1. BaTiO<sub>3</sub> (C222<sub>1</sub>): HSE calculated lowest direct bandgap 3.60 eV, calculated band gap including spin-orbit coupling 3.60 eV; vs measured: BaTiO3 (P4mm): band gap = 3.3 eV (n-type); BaTiO3 (tetragonal, P4mm): smallest direct gap = 3.13 eV (single crystal, 298 K, from k^2 extrapolation, optical absorption edge)
2. TlAgNpCl<sub>6</sub> (P-31c): HSE calculated lowest direct bandgap 2.58 eV
3. Sr3BiP (Pm-3m): HSE calculated lowest direct bandgap 0.39 eV, calculated band gap including spin-orbit coupling 0.00 eV
4. HgPSe<sub>2</sub>S (P-1): HSE calculated lowest direct bandgap 2.54 eV, calculated band gap including spin-orbit coupling 2.14 eV, calculated lowest direct energy gap with spin–orbit effects 2.54 eV
5. Sm<sub>2</sub>SeCl<sub>4</sub> (C2/c): HSE (remark: 4f levels left out) calculated lowest direct bandgap 4.13 eV
6. C<sub>3</sub>H<sub>5</sub>N<sub>4</sub>NaO<sub>6</sub> (P2<sub>1</sub>/c): HSE calculated lowest direct bandgap 4.69 eV, calculated band gap including spin-orbit coupling 4.64 eV
7. C<sub>8</sub>H<sub>4</sub>O<sub>6</sub>U (C2/c): HSE calculated lowest direct bandgap 3.45 eV, calculated band gap including spin-orbit coupling 3.33 eV, calculated lowest direct energy gap with spin–orbit effects 3.33 eV
8. MnCr<sub>3</sub>(PO<sub>4</sub>)<sub>4</sub> (Pm): HSE calculated lowest direct bandgap 2.93 eV
9. Ca<sub>2</sub>Ni<sub>3</sub>O<sub>8</sub> (C2/m): HSE calculated lowest direct bandgap 2.69 eV, calculated band gap including spin-orbit coupling 2.47 eV
10. Sr<sub>2</sub>NdPaS<sub>6</sub> (P2<sub>1</sub>/c): HSE (remark: 4f levels left out) calculated lowest direct bandgap 3.16 eV, calculated band gap including spin-orbit coupling 2.92 eV, calculated lowest direct energy gap with spin–orbit effects 2.92 eV
11. PbErInCl<sub>6</sub> (P-31c): HSE (remark: 4f levels left out) calculated lowest direct bandgap 4.31 eV
12. KNpI6 (C2/m): HSE calculated lowest direct bandgap 0.57 eV